First-principles data

crystal & theory & shortest interatomic distance across the interface [Å] & potential step due to the interface dipole [eV] \\
\hline
Fm-3m Ag(100) on Cmc21 Y3GaO6(110) & r2SCAN+rVV10 & 2.36 & 1.20 \\
Fm-3m TiN(100) on F-43m ZnTe(100) & r2SCAN+rVV10 & 2.02 & -1.31 \\